| compound | case | functional | remark | Nd solution energy with hexagonal Nd2O3 as source and monoclinic ZrO2 as sink [eV per Nd] | change in vacuum-level offset upon doping (face nearer the dopants minus far face) [eV] |
|---|---|---|---|---|---|
| a free-standing (101) film of 6 cation layers cut from tetragonal (P42/nmc) ZrO2 | indexed on a 3.6 × 3.6 × 5.2 Å cell, bare, doped with 2 Nd for Zr and 1 O vacancy per 45 Å² cell, dopants in the outermost cation layer | r2SCAN+rVV10 | not checked against measurements | -0.867 | -0.25 |